Simulation summary

r²SCAN+rVV10 gives Zn$_2$SiSe$_4$ (space group No. 82) a compression modulus of 50 GPa. r²SCAN+rVV10 gives LaRh2As (space group Pnma) a compression modulus of 139 GPa. r²SCAN+rVV10 gives frankdicksonite (BaF$_2$) a compression modulus of 64 GPa. In the lab, it shows a bulk modulus of 57 GPa (cubic, polycrystal, 293 K). r²SCAN+rVV10 gives Ga2AlGe3As3O18 (space group P312) a compression modulus of 228 GPa.